{"formula": "Zn2P2Se6", "sg": "C2/m", "xc": "r2SCAN+rVV10", "C46 [GPa]": -3.2}
{"formula": "BiSc6Te5", "sg": "C2/m", "xc": "r2SCAN+rVV10", "C46 [GPa]": 26.0}